DFT results

InHf2Ti intermetallic [P4/mmm] by DFT-r2SCAN -> calculated band gap 0.0 eV
Be2ZnHgS4 [P-42m] by PET-OMat-S (machine-learned potential) -> elastic constant C44 45.01 GPa, Poisson's ratio (Hill average) 0.293, longitudinal speed of sound in a polycrystal 5.139 km/s, transverse speed of sound in a polycrystal 2.779 km/s, elastic Debye temperature 348.7 K
calcium scandium oxide Ca2Sc2O5 [P4/mmm] by DFT-r2SCAN (remark: without LO-TO splitting) -> top optical phonon 794 cm-1
niobium tungsten germanide NbWGe [P-62m] by rev-vdW-DF2 (remark: doubtful: it includes the strain energy of another functional's geometry) -> energy of formation -0.2 eV/atom
Ca2NiPtGa intermetallic [Imm2], under an applied pressure of 1.5 GPa by DFT-PBEsol -> density of states within about 0.2 eV of the Fermi level 0.507 states/eV per atom
ZrAuAl intermetallic [P63/mmc], under uniaxial strain of +1.5% in the [11-20] direction by BEEF-vdW -> density of states within about 0.2 eV of the Fermi level 0.849 states/eV per atom, energy relative to the unstrained cell 1.868 meV/atom, uniaxial stress, positive in tension 2.395 GPa
RuCu2Al3 intermetallic [P4/mmm] by AM05 -> energy of formation -0.4 eV/atom
AlHfZn intermetallic [I4mm] by DFT-PBEsol -> elastic constant C13 87.37 GPa, elastic constant C33 141.6 GPa, elastic constant C44 85.97 GPa, Drude plasma energy (mean over directions) 4.963 eV, Drude plasma energy (in the basal plane) 5.568 eV, Drude plasma energy (along c) 3.448 eV
platinum indium antimonide Pt3InSb [P-6m2] by DFT-PBEsol -> density of states within about 0.2 eV of the Fermi level 0.498 states/eV per atom
Zn2CaSO6 [R-3] by DFT-HSE06 -> calculated smallest direct gap 4.734 eV
PtTeO4 [I-4] by MACE-MPA-0 (machine-learned potential) (remark: without LO-TO splitting) -> top optical phonon 570 cm-1
rubidium mercury indium fluoride RbHgInF6 [P312] by r2SCAN+rVV10 -> energy of formation -2.5 eV/atom
tantalum sulfide TaS [I41md] by HSE03 -> density of states within about 0.2 eV of the Fermi level 0.434 states/eV per atom, mean Fermi velocity 5.670 10⁵ m/s
hafnium niobium vanadium carbide HfNbV2C4 [P2/m], fixed HfNbTi2C4 cell by rSCAN -> calculated band gap 0.0 eV
thallium tungsten oxide Tl6WO12 [R-3] by DFT-PBEsol -> volume 14 Å³/atom
cesium copper selenide CsCuSe [Cmcm], under uniaxial strain of -1.2% in the [100] direction by DFT-PBEsol -> static permittivity 8